DFT results

PBEsol + transition-state theory with r2SCAN vibrations run on orthorhombic nickel monosilicide (NiSi) (space group No. 62), paired Ni and Si vacancies (remark: the same calculation in r2SCAN missed its lab check on diffusion in compounds) finished: log10 of the defect's own diffusion coefficient in cm²/s at 300 °C (along a) = -10.9
PBEsol + transition-state theory with r2SCAN vibrations run on CaSi2 (space group R-3m), interstitial Si (remark: the same calculation in r2SCAN missed its lab check on diffusion in compounds; the barrier is too low for transition-state theory) finished: log10 of the defect's own diffusion coefficient in cm²/s at 300 °C (in the basal plane) = -2.6